First-principles data

crystal  symmetry  theory  remark  me* [m_e]
AgAuAl2S4  I-4  r²SCAN  -  0.22
CdBa2O3  Immm  PBEsol  -  0.35
Zn3Hg4CdTe8  R3m  r²SCAN  doubtful: the gap is so narrow that the bands may be inverted  0.03
Pb5Mg2Se2Te5  R3m  r²SCAN  doubtful: the gap is so narrow that the bands may be inverted  0.63